Calculated properties

At the DFT-LDA level, PbC₆ (space group P6/mmm, #191) (remark: doubtful: it includes the strain energy of another functional's geometry) shows a formation energy of 0.40 eV per atom.
According to MACE-MPA-0 (machine-learned potential), TiGeSi₂O₈ (space group Immm, #71) has a bulk modulus of 242 GPa.
According to GGA-PBEsol, RuNiGe₂ (space group Pmn2₁, #31) (under biaxial strain of -3% in the (010) plane, other dimensions fixed) has a calculated band gap of 0.00 eV.
According to SCAN, InGaTe2 (space group I4/mcm) (at 4 GPa, started as P4/ncc) (remark: doubtful: it includes the strain energy of another functional's geometry) has an enthalpy relative to the I222 structure of -56.40 meV/atom.
At the MACE-MPA-0+D3(BJ) (machine-learned potential) level, YGaN₂ (space group I4₁/amd, #141) (remark: without LO-TO splitting) shows a highest zone-center phonon frequency of 577 cm⁻¹.
According to optB88-vdW, ReWTe₄ (space group P-6m2, #187) has a volume of 27.1 Å³ per atom.
At the GGA-PBE level, KTaO₃ (space group Pm-3m, #221) (-1% biaxial strain parallel to (001)) shows an energy relative to the unstrained cell of 4.217 meV/atom and a mean in-plane stress, positive in tension of -4.929 GPa.
According to r2SCAN+D3(BJ), Mo2Se3Te (space group P3m1) has a volume of 21.6 Å³ per atom.